Calculated properties

At the HSE06 hybrid DFT level, BaCaO3Pt (C2/m) shows an avg. NN distance at the Ca site (7 neighbors) of 2.511 Å.